First-principles data

interstitial P atom beneath the IrSi(011) surface with Si termination, axes b < a < c, 1.3 P atoms/nm², most stable site 2.15 to 4.3 Å deep
functional: rev-vdW-DF2
remark: this method missed its lab check on pure metals; a whole plane shifted sideways, so it may depend on the slab's size
E$_{abs}$(P) vs. PH$_3$(g) − 3/2 H$_2$(g) (exothermic if < 0): 1.81 eV
energy relative to the adsorbed state P*: 2.81 eV

subsurface interstitial O under the Al-terminated Al3Ta(110) surface, 1.4 O atoms/nm², most stable site 2.15 to 5 Å deep
functional: rev-vdW-DF2
remark: this method missed its lab check on pure metals
absorption energy (O referenced to gas-phase H$_2$O − H$_2$, negative = exothermic): 0.48 eV
energy relative to the adsorbed state O*: 2.11 eV

interstitial F atom beneath the ScSi(010) surface with Sc termination, axes c < a < b, 1.7 F atoms/nm², most stable site up to 2.15 Å deep
functional: rev-vdW-DF2
remark: this method missed its lab check on pure metals; run without spin, though it may be magnetic; metastable, as a structure with a displaced host atom lies lower
F absorption energy relative to gas-phase HF − ½ H$_2$ (negative = exothermic): 1.03 eV
energy relative to the adsorbed state F*: 3.34 eV

subsurface interstitial P under the stepped Ir(211) surface, 1.4 P atoms/nm², most stable site up to 2.15 Å deep
functional: rev-vdW-DF2
remark: this method missed its lab check on pure metals; a host atom moved far off its site; metastable, as a structure with a displaced host atom lies lower
E$_{abs}$(P) vs. PH$_3$(g) − 3/2 H$_2$(g) (exothermic if < 0): -0.05 eV
energy relative to the adsorbed state P*: 2.76 eV

H at a subsurface interstitial site of Ru(10$\bar{1}$1), 1.5 H atoms/nm², most stable site 2.15 to 4.3 Å deep
functional: rev-vdW-DF2
energy change per hydrogen atom absorbed from H$_2$ gas (negative if energy is released): 0.34 eV

interstitial nitrogen in the subsurface region of stepped Rh(211), 1.4 N atoms/nm², most stable site 2.15 to 4.3 Å deep
functional: RPBE on rescaled rev-vdW-DF2 geometries
remark: the same calculation in rev-vdW-DF2 missed its lab check on pure metals
E$_{abs}$(N) vs. NH$_3$(g) − 3/2 H$_2$(g) (exothermic if < 0): 2.85 eV
energy relative to the adsorbed state N*: 2.42 eV

P at a subsurface interstitial site of W(100), 1.2 P atoms/nm², most stable site 2.15 to 4.3 Å deep
functional: BEEF-vdW on rescaled rev-vdW-DF2 geometries
remark: the same calculation in rev-vdW-DF2 missed its lab check on pure metals; metastable, as a structure with a displaced host atom lies over 1 eV lower
E$_{abs}$(P) vs. PH$_3$(g) − 3/2 H$_2$(g) (exothermic if < 0): 4.80 eV
energy relative to the adsorbed state P*: 8.15 eV

TiN(100) with Cl in subsurface interstitial sites, 1.4 Cl atoms/nm², most stable site 2.15 to 4.3 Å deep
functional: r2SCAN+rVV10 on rescaled rev-vdW-DF2 geometries
remark: the same calculation in rev-vdW-DF2 missed its lab check on pure metals
Cl absorption energy relative to gas-phase HCl − ½ H$_2$ (negative = exothermic): 10.63 eV
energy relative to the adsorbed state Cl*: 12.46 eV

Si-terminated hexagonal MoSi$_2$(10$\bar{1}$1) with subsurface interstitial H, 1.4 H atoms/nm², most stable site 2.15 to 4.3 Å deep
functional: BEEF-vdW on rescaled rev-vdW-DF2 geometries
remark: the same calculation in rev-vdW-DF2 missed its lab check on pure metals
energy change per hydrogen atom absorbed from H$_2$ gas (negative if energy is released): 1.19 eV
energy relative to the adsorbed state H*: 1.52 eV

interstitial P atom beneath the NbSi$_2$(10$\bar{1}$2) surface with Si termination, 1.0 P atoms/nm², most stable site up to 2.15 Å deep
functional: BEEF-vdW on rescaled rev-vdW-DF2 geometries
remark: the same calculation in rev-vdW-DF2 missed its lab check on pure metals; a host atom moved far off its site; metastable, as a structure with a displaced host atom lies over 1 eV lower
E$_{abs}$(P) vs. PH$_3$(g) − 3/2 H$_2$(g) (exothermic if < 0): 2.26 eV
energy relative to the adsorbed state P*: 3.65 eV

interstitial O atom beneath the NiAl(100) surface with Al termination, 1.5 O atoms/nm², most stable site 2.15 to 4.3 Å deep
functional: BEEF-vdW on rescaled rev-vdW-DF2 geometries
remark: the same calculation in rev-vdW-DF2 missed its lab check on pure metals; the clean slab may be magnetic
absorption energy (O referenced to gas-phase H$_2$O − H$_2$, negative = exothermic): 1.42 eV

Si at a subsurface interstitial site of Pt(111), 2.1 Si atoms/nm², most stable site up to 2.15 Å deep
functional: RPBE on rescaled rev-vdW-DF2 geometries
remark: the same calculation in rev-vdW-DF2 missed its lab check on pure metals; metastable, as a structure with a displaced host atom lies lower
absorption energy (Si taken from solid Si, negative if exothermic): -1.47 eV
energy relative to the adsorbed state Si*: 0.05 eV

subsurface interstitial O under the Si/Ti-terminated Ti5Si3(0001) surface, 2.1 O atoms/nm², most stable site 2.15 to 4.3 Å deep
functional: rev-vdW-DF2
remark: this method missed its lab check on pure metals
absorption energy (O referenced to gas-phase H$_2$O − H$_2$, negative = exothermic): -3.62 eV
energy relative to the adsorbed state O*: -0.42 eV

subsurface interstitial B under the Si-terminated tetragonal WSi2(112) surface, 1.2 B atoms/nm², most stable site up to 2.15 Å deep
functional: BEEF-vdW on rescaled rev-vdW-DF2 geometries
remark: the same calculation in rev-vdW-DF2 missed its lab check on pure metals
E$_{abs}$(B) vs. BH$_3$(g) − 3/2 H$_2$(g) (exothermic if < 0): -0.32 eV

interstitial F in the subsurface of Al-terminated θ-CuAl$_2$(001), 1.4 F atoms/nm², most stable site 2.15 to 5 Å deep
functional: BEEF-vdW on rescaled rev-vdW-DF2 geometries
remark: the same calculation in rev-vdW-DF2 missed its lab check on pure metals
F absorption energy relative to gas-phase HF − ½ H$_2$ (negative = exothermic): -0.33 eV